Calculated properties

According to r2SCAN, LiMg6GaO8 (space group Fm-3m, #225) has a calculated bandgap of 5.33 eV. According to HSE06, CdAs2 (space group I4122, #98) has a calculated direct band gap of 1.49 eV. According to HSEsol, Hg27NS26 (space group F-43m, #216) has an atomic volume of 24.6 Å3/atom. At the r2SCAN level, Co16CuSi15 (space group Fm-3m) shows a maximum local magnetic moment of 0.92 μ_B, a saturation magnetization of 0.46 T, an absolute DOS spin polarization at EF of 58 % and a lowest energy among non-FM spin configurations, referenced to FM of 75 meV per magnetic atom.